DFT results

r2SCAN gives NaScP₂S₆ (Fdd2) a clamped-ion dielectric permittivity ε(∞) of 4.24, a lattice contribution to the static dielectric constant of 2.86, an index of refraction of 2.06, a birefringence δ of 0.298, a R (below E_g) of 0.120 and an electronic polarisability of 31.4 Å³ per formula unit.
r²SCAN+rVV10 gives BeIn₂Se₄ (I4̄2m) (calculated at 300 K) a frequency at 50% cumulative lattice thermal conductivity for 100 nm grains of 46 cm^-1 and a frequency at 90% cumulative lattice thermal conductivity for 100 nm grains of 84 cm^-1.
r2SCAN gives Ca₃CuIrO₆ (C2/c) (calculated at 300 K) a phonon frequency below which 50% of the heat is carried of 61 cm^-1 and a phonon frequency below which 90% of the heat is carried of 220 cm^-1.
r²SCAN+rVV10 predicts that Mo₂TeSeS₂ (P3m1) (calculated at 600 K) has a frequency at 50% cumulative lattice thermal conductivity for 100 nm grains of 100 cm^-1 and a frequency at 90% cumulative lattice thermal conductivity for 100 nm grains of 162 cm^-1.